Calculated properties

Crystal  System  Functional  Remark  Solute binding energy relative to a substitutional site in bulk Cu, negative if bound [eV]
V at the Cu Σ3 (111)[11̄0] symmetric tilt GB (fcc)  substituting for Cu 2.1 Å from the boundary plane, one solute atom per 0.66 nm²  r²SCAN  this method missed its lab check  0.02